{"compound": "ordered ZnSn0.5Ge0.5As2", "space_group": "I-4", "method": "PBEsol+D3", "average volume per atom [Å^3/atom]": 23}
{"compound": "Ta5Fe", "space_group": "C2/m", "method": "r2SCAN", "average volume per atom [Å^3/atom]": 17}